Q: What does HSE06 give for neutral Ru_{Sc} in intermetallic ScNbRuRh [F-43m] (32-atom supercell, elemental reference states) (remark: doubtful: it includes the strain energy of another functional's geometry)?
A: The defect formation enthalpy ΔHf is 1.5 eV.